Computed values

crystal; space group; case; theory; remark; result
adsorbate-free CoO(100); -; reaction Co(hfac)* + Hhfac(g) → Co(hfac)2* + H* (on O) at a top Co atom (originally bonded to 5 O), A = 1.42 nm² per surface cell; r2SCAN+rVV10; "not checked against measurements; crowded by its periodic images"; ligand uptake energy (negative = exothermic) -2.01 eV
gaseous Nb(NMe2)3⁻; -; quartet, anion of: tris(dimethylamido)niobium; ωB97X-D3(BJ); a ground state's spin is unsure; "Nb(center)–N(ligand) distance 2.086 angstrom; angle between two Nb–N bonds 120 deg"
Ta3B2; P4/mbm; -; DFT (PBEsol); not checked against measurements; "electron-phonon coupling parameter 0.196; transport electron-phonon coupling constant λtr along a 0.200; transport EPC constant λtr (c axis) 0.192; ω_log 26.5 meV"
inward diffusion of H at the Pd(111) surface; -; 1.7 H atoms/nm², from its most stable site on the surface to that up to 2.15 Å deep; rev-vdW-DF2; -; "overall activation barrier Ea (not ZPE-corrected) 0.41 eV; zero-point energy correction to the barrier -0.01 eV; prefactor of the rate constant at 300 °C 9.2e+12 s⁻¹"
head-to-tail 90° domain boundary parallel to (101) in orthorhombic ZrO2 (space group Pca21); -; a twin that exchanges a and c, by the operation (c,b,a); r2SCAN meta-GGA; not checked against measurements; "DW energy 381 mJ/m²; rigid-wall hopping barrier for one step, O staying in its cation tetrahedron 131.2 mJ/m²; ΔP across the wall (O staying in its cation tetrahedron) 71.6 μC/cm²"
the gas-phase reaction GaCp → Ga + Cp; -; -; a collision-limit estimate on ωB97M(2)//PBE0-D3(BJ); not checked against measurements; "log10 of an upper bound on the high-pressure rate constant in s⁻¹ at 200 °C -22.6; log10 of an upper bound on the high-pressure rate constant in s⁻¹ at 300 °C -15.6; log10 of an upper bound on the high-pressure rate constant in s⁻¹ at 400 °C -10.6"
(320) symmetric tilt boundary with a Σ13 misorientation about [001] in face-centred cubic Au; -; -; DFT (PBEsol); the same calculation in r2SCAN missed its lab check; grain boundary energy 0.491 J/m²
missing O atom with S added, near the boundary of amorphous Al2O3 on amorphous InGaZnO4; -; 2.4 Å into the a-InGaZnO4 from interface 1; r2SCAN meta-GGA; "one site in one model; a nearby site is lower; a lower state of another sort isn't counted; a lower structure may be missing; includes a wider rearrangement of the stack; not checked against measurements"; "Eb(S) at constant q = +2 (vs. free S atom, Eb > 0 means bound) 3.21 eV; binding energy Eb referenced to an isolated S atom, positive for a bound state, for the Fermi level at the valence band maximum of amorphous InGaZnO4 3.21 eV; binding energy of S relative to a free S atom (positive if bound), Fermi level at midgap of amorphous InGaZnO4 3.21 eV"
rhodium (Rh); Fm-3m, cubic; suspended (100)-oriented film, 1.14 nm in thickness,, 6-atomic-layer slab, ordered O adsorption on the top side at a coverage of 6.9 × 10¹⁴ atoms/cm²; r2SCAN meta-GGA; not checked against measurements; E_ads per O atom (vs. ½ O2, negative = exothermic, ZPE excluded) -1.96 eV
4H-SiC; P63mc; Cl on C's site, on the hexagonal site of C, net spin 1 μB at charge +2 and 0 μB at charge +1; HSE06 hybrid DFT; "the spin is unsure; such values missed their lab check"; "lattice relaxation energy in charge state +2, starting from the relaxed structure of charge state +1 0.44 eV; Huang–Rhys factor in charge state +2, starting from the geometry of charge state +1 7.1; effective mode energy in charge state +2, one-dimensional +2/+1 configuration coordinate 56 meV; lattice relaxation energy in charge state +1, starting from the relaxed structure of charge state +2 0.30 eV; Huang–Rhys factor in charge state +1, starting from the geometry of charge state +2 4.6; effective mode energy in charge state +1, one-dimensional +2/+1 configuration coordinate 54 meV"
wurtzite Al0.75Sc0.25N with 2.08% Ca and 2.08% Si on the cation sublattice; -; zero stress, one Al34Sc12SiCaN48 special quasirandom structure (SQS); DFT-LDA; -; piezoelectrically stiffened longitudinal sound velocity along the c axis 9.10 km/s
silicon–carbon bond scission by the OH⁻ ion in water for SiC or SiCO modeled as the cluster Si(OH)3-CH2SiH3; -; no further explicit waters, etchant at 1 mol/L, associative path; PBE0-D3(BJ)/SMD//B3LYP-D4; "this method missed its lab check; with so few waters the separated reactants lie too high, so the etchant seems too reactive"; "reactant-complex free energy at 25 °C, referenced to the free reactants -50.5 kJ mol⁻¹; Gibbs free energy of the first transition state (Si-O bond formation) relative to the separated reactants at 25 °C 12.7 kJ mol⁻¹; ΔG(INT) vs. separated reactants (adduct, 25 °C) -15.3 kJ mol⁻¹; Gibbs energy of the Si–C cleavage/H-transfer transition state (TS2) at 25 °C measured from the reactants at infinite separation 35.4 kJ mol⁻¹; G_rel of the product complex (25 °C, reference: infinitely separated reactants) -112.9 kJ mol⁻¹"